Calculated properties

compound	space group	case	functional	remark	result
Al2TaC2	P6_3/mmc	neutral B interstitial (B_i), 40-atom simulation cell	PBEsol	-	largest shift of a host atom 0.198 Å
(100)-oriented ZnHg2Cd2Se5 surface	I-4m2	d_slab = 8.5 Å	HISS	-	ionization potential 6.24 eV
ZnAuNi2	-	(100)-oriented slab, film thickness ~8 Å, plane indexed on the ordered lattice, Pt replacing the outermost Au atoms	r²SCAN	doubtful: the cells may be in different spin or electronic states, so their differences needn't come from the stated change	density of states within about 0.2 eV of the Fermi level 0.784 states/eV per atom
Sn2Al2Ba	I4/mmm	neutral antisite Sn on the Al sublattice (SnAl), 25-atom supercell, referenced to the pure elements	PET-OMat-S (machine-learned potential)	-	formation energy 0.30 eV
Hg2Zn4STe5	P1	Al substituting for Zn (site 4 of 4), 1 in 12	HSE06	-	substitution energy 0.72 eV
AlMn2B2 MAB phase	-	Sn on the Al site (SnAl), 1 out of 5	PBEsol	-	lattice constant a 2.866 Å; lattice constant b 11.36 Å; lattice constant c 2.813 Å; mean distance from the doped site to its 2 nearest neighbours 2.428 Å; change in volume per atom 3.712 %
WNbS2Se2	P3m1	I on the Se site (ISe) (site 3 of 4), 1 out of 16	r²SCAN	doubtful: the cells may differ in a second way, such as a distortion that only some of them made, so their differences needn't come from the stated change	density of states within about 0.4 eV of the Fermi level 0.316 states/eV per atom
natrochalcite-type NaH3Co2Mo2O10	-	Ga on the Co site (GaCo), 1 out of 4	optPBE-vdW	doubtful: the moment doesn't fit the electron count, so bands are partly filled on this k-mesh	net spin moment of the cell 2.763 μB; largest spin moment on one atom 2.399 μB